compound & space group & theory & wire-grid extinction ratio (ER) at λ = 365 nm [dB] & wire grid polarizer transmission (365 nm) [%] \\
\hline
MnB₄ & #71 & Meep, on r²SCAN & 48.1 & 60 \\